Simulation summary

H$_3$PO$_4$ (No. 8); r²SCAN+D3(BJ) (remark: doubtful); hole effective mass (harmonic mean over directions): 2.829 mₑ
Zn$_6$CdSe$_7$ (No. 160); r²SCAN+SOC; hole effective mass (harmonic mean over directions): 0.397 mₑ
ordered Mg$_{0.5}$Zn$_{0.5}$O (No. 122), -0.75% biaxial strain in the (001) plane; HSE06 (remark: doubtful); hole effective mass (harmonic mean over directions): 1.014 mₑ
Al$_3$GaInSb$_5$ (No. 160), -1.5% biaxial strain in the (0001) plane; PBEsol (remark: doubtful: the gap is so narrow that the bands may be inverted); hole effective mass (harmonic mean over directions): 0.115 mₑ
SnLi$_8$GeO$_8$ (No. 38); mBJ; hole effective mass (harmonic mean over directions): 1.918 mₑ
AlGaS2Te (Pmm2), +1.5% shear strain between [100] and [001]; PBEsol (remark: doubtful); hole effective mass (harmonic mean over directions): 1.699 mₑ
BiZnPTe (R-3m); r²SCAN+D3(BJ); hole effective mass (harmonic mean over directions): 0.306 mₑ
ordered Sc$_{0.2}$Al$_{0.8}$N (No. 71), -3.6% biaxial strain in the (001) plane; MGGAC; hole effective mass (harmonic mean over directions): 0.570 mₑ; median energy of optical transitions: 10.26 eV
Sn4Se3Te, sheet; r²SCAN; hole effective mass (harmonic mean over directions): 0.222 mₑ
C26H16O2 (P21/c), +2% biaxial strain in the (010) plane; r²SCAN+D3(BJ)-ATM; hole effective mass (harmonic mean over directions): 2.175 mₑ; energy relative to the unstrained structure: 0.363 meV/atom; average of the two in-plane principal stresses (tension taken as positive): 0.312 GPa
C24H20ClNO2S2 (P-1); rev-vdW-DF2; hole effective mass (harmonic mean over directions): 7.682 mₑ
Sn$_2$Ca$_4$S$_3$O$_5$ (No. 6), -1% biaxial strain in the (001) plane; WC (remark: doubtful); hole effective mass (harmonic mean over directions): 0.749 mₑ
ZrS$_2$O$_8$ (No. 12); r²SCAN; hole effective mass (harmonic mean over directions): 4.548 mₑ
WGaInO$_6$ (No. 163); SCAN+rVV10 (remark: doubtful); hole effective mass (harmonic mean over directions): 2.248 mₑ
NbNaS$_2$ (No. 187), -3% biaxial strain in the (0001) plane; LDA+SOC; hole effective mass (harmonic mean over directions): 0.561 mₑ
LuLaO$_3$ (No. 156), +1.6% biaxial strain in the (11-20) plane; mBJ; hole effective mass (harmonic mean over directions): 1.657 mₑ
ScCd$_2$CuTe$_4$ (No. 121); LDA; hole effective mass (harmonic mean over directions): 1.644 mₑ
TaLaO$_4$ (No. 61), -1.2% biaxial strain in the (001) plane; r²SCAN+SOC; hole effective mass (harmonic mean over directions): 0.899 mₑ; energy relative to the unstrained structure: 4.163 meV/atom; average of the two in-plane principal stresses (tension taken as positive): -4.166 GPa
CHN$_5$O$_3$ (No. 9), -0.8% uniaxial strain along [001]; r²SCAN+rVV10; hole effective mass (harmonic mean over directions): 4.151 mₑ
AgLuBaS$_3$ (No. 63), +1% biaxial strain in the (001) plane; PBEsol; hole effective mass (harmonic mean over directions): 0.515 mₑ
Al$_2$Se$_3$S$_2$ (No. 8), -2% uniaxial strain along [010]; HSE06 (remark: doubtful); hole effective mass (harmonic mean over directions): 0.978 mₑ
C$_2$H$_4$N$_4$ (No. 14); N12; hole effective mass (harmonic mean over directions): 5.294 mₑ
SnZnCu$_2$O$_4$ (No. 1); r²SCAN (remark: doubtful); hole effective mass (harmonic mean over directions): 2.939 mₑ
CsAsCl$_6$ (No. 166); PBEsol (remark: doubtful); hole effective mass (harmonic mean over directions): 1.679 mₑ
BN (No. 187); r²SCAN+rVV10 (remark: doubtful); hole effective mass (harmonic mean over directions): 0.943 mₑ
CsMg2Ca2As3 (Pmmm); PBEsol; hole effective mass (harmonic mean over directions): 0.748 mₑ
alpha-MoNiO$_4$, +2.4% biaxial strain in the (001) plane, other dimensions held; r²SCAN (remark: doubtful); hole effective mass (harmonic mean over directions): 4.316 mₑ
PdK$_2$Br$_3$Cl (No. 38); r²SCAN (remark: doubtful); hole effective mass (harmonic mean over directions): 3.401 mₑ
SnGe4SiN8 (Pm), +5.4% shear strain between [100] and [010]; PBEsol (remark: doubtful); hole effective mass (harmonic mean over directions): 1.682 mₑ
scheelite SrWO4 (I41/a), +1.5% shear strain between [001] and [100]; mBJ (remark: doubtful); hole effective mass (harmonic mean over directions): 3.008 mₑ
SnZrS$_2$Se$_2$ (No. 156), +1.2% biaxial strain in the (0001) plane; r²SCAN+D3(BJ); hole effective mass (harmonic mean over directions): 0.723 mₑ; energy relative to the unstrained structure: 3.131 meV/atom; average of the two in-plane principal stresses (tension taken as positive): 1.732 GPa
Ga4Se3S (P63mc), -1.2% uniaxial strain along [1-100]; EV93; hole effective mass (harmonic mean over directions): 0.423 mₑ